Crystal	Case	Functional	Remark	log10 of the fraction of impinging molecules that react at 250 °C
clean (100)-oriented TiN surface	reaction [C5H7O2]* + Hf(NMe2)4 → NMe2* + [C5H7O2]Hf(NMe2)3* (Hf(NMe2)4 = tetrakis(dimethylamido)hafnium) at a full inhibitor layer of acetylacetone (enol) (bound by Hacac → C5H7O2* + ½ H2; 3.4 per nm²), cell footprint 1.78 nm², gas pressure set to 10 Pa	transition-state theory on rev-vdW-DF2//r2SCAN+rVV10	not checked against measurements; from a constrained structure, not a true saddle; with estimated vibrations	-42.9